Q: What does WC give for an AgTa8(100) slab (I4/mmm) (9.6-Å-thick slab)?
A: The electronic density of states near the Fermi level (within about 0.2 eV) is 1.045 states/eV per atom.

Task: estimate the r2SCAN+SOC result for PtCu2Al (F-43m).
Answer: electronic density of states near the Fermi level (within about 0.2 eV) 0.309 states/eV per atom and Fermi-surface average of vF 10.14 10⁵ m/s

Q: What does HSE06 give for Pt3Cu4 (C2/m)?
A: The electronic density of states near the Fermi level (within about 0.2 eV) is 0.334 states/eV per atom.

Q: What does PBEsol give for the (110) surface of Zr3Fe2Ir (P4/mmm) (9.0 Å film)?
A: The electronic density of states near the Fermi level (within about 0.2 eV) is 0.775 states/eV per atom, the degree of spin polarisation around EF is -17.99 % and the maximum site-projected spin moment is 0.340 μ_B.

Q: What does HSE06 give for a (0001) film of NiCu2Al2 (about 10 Å thick (on the ordered crystal's own axes), with In for the outermost Al)?
A: The electronic density of states near the Fermi level (within about 0.2 eV) is 0.367 states/eV per atom.

Task: estimate the PBEsol result for a La2CaP(11-20) slab (R-3m) (8.0-Å-thick slab).
Answer: electronic density of states near the Fermi level (within about 0.2 eV) 1.362 states/eV per atom

Task: estimate the r2SCAN-L result for a Zn2AuY3(110) slab (P4/mmm) (10.0-Å-thick slab).
Answer: electronic density of states near the Fermi level (within about 0.2 eV) 0.833 states/eV per atom

Q: What does rev-vdW-DF2 give for Ba2SrCa (R3m)?
A: The electronic density of states near the Fermi level (within about 0.2 eV) is 1.303 states/eV per atom and the Fermi-surface average of vF is 2.452 10⁵ m/s.

Q: What does HSE06 give for the (100) surface of PtSbSe (Pmn21) (10.2 Å film)?
A: The electronic density of states near the Fermi level (within about 0.2 eV) is 0.348 states/eV per atom.

Q: What does vdW-DF give for an Ir2Hf2La(100) slab (I4/mmm) (6.7-Å-thick slab)?
A: The electronic density of states near the Fermi level (within about 0.2 eV) is 1.124 states/eV per atom.

Q: What does PBEsol give for the (10-10) surface of Sc4RhPd2Au (R-3m) (6.7 Å film)?
A: The electronic density of states near the Fermi level (within about 0.2 eV) is 0.739 states/eV per atom.

Q: What does r²SCAN give for Al5Ni2CoRu2 (P4/mmm) (remark: doubtful)?
A: The electronic density of states near the Fermi level (within about 0.2 eV) is 0.388 states/eV per atom.

Task: estimate the HSE12 result for an AuPd2Ca3(110) slab (P4/mmm) (4.9-Å-thick slab).
Answer: electronic density of states near the Fermi level (within about 0.2 eV) 0.374 states/eV per atom

Task: estimate the HSE03 result for an Al2MoTi(010) slab (Imm2) (6.3-Å-thick slab) (remark: doubtful: the average over energy may be far from the value at the Fermi level itself, and can even change the other way).
Answer: electronic density of states near the Fermi level (within about 0.2 eV) 0.572 states/eV per atom

Task: estimate the PBEsol result for TiTe4 (P4/mcc).
Answer: electronic density of states near the Fermi level (within about 0.2 eV) 0.264 states/eV per atom, VRH shear modulus G 22.76 GPa, Young's modulus E in the Hill approximation 56.47 GPa, elastic stiffness constant C11 88.04 GPa, elastic stiffness constant C12 15.81 GPa and elastic stiffness constant C13 22.65 GPa

Task: estimate the HSE06 result for the (100) surface of Hf2IrSi2 (P4/mbm) (12.4 Å film).
Answer: electronic density of states near the Fermi level (within about 0.2 eV) 0.243 states/eV per atom

Q: What does HSE06 give for a Cu4PdMg5(110) slab (P4/mmm) (8.8-Å-thick slab)?
A: The electronic density of states near the Fermi level (within about 0.2 eV) is 0.326 states/eV per atom.

Task: estimate the HSE06 result for Zn2IrSr (P6_3/mmc).
Answer: electronic density of states near the Fermi level (within about 0.2 eV) 0.449 states/eV per atom

Q: What does HSE06 give for an AuV4AsN2(11-20) slab (P-6m2) (4.5-Å-thick slab)?
A: The electronic density of states near the Fermi level (within about 0.2 eV) is 0.516 states/eV per atom.

Q: What does r²SCAN give for a Cu2Au4Ba3(001) slab (C2/m) (8.7-Å-thick slab) (remark: doubtful)?
A: The electronic density of states near the Fermi level (within about 0.2 eV) is 0.320 states/eV per atom.

Q: What does LDA give for a BiSn2AgNi3(010) slab (Cm) (10.4-Å-thick slab)?
A: The electronic density of states near the Fermi level (within about 0.2 eV) is 0.684 states/eV per atom.

Task: estimate the SCAN+rVV10 result for Zr3Te (P4/mmm).
Answer: electronic density of states near the Fermi level (within about 0.2 eV) 0.805 states/eV per atom and Fermi-surface average of vF 3.657 10⁵ m/s

Task: estimate the SOGGA result for GaIrCaBa (R3m).
Answer: electronic density of states near the Fermi level (within about 0.2 eV) 0.787 states/eV per atom and Fermi-surface average of vF 2.654 10⁵ m/s

Q: What does PBEsol give for a NiRhSrSb2(100) slab (P4/nmm) (6.7-Å-thick slab)?
A: The electronic density of states near the Fermi level (within about 0.2 eV) is 0.616 states/eV per atom.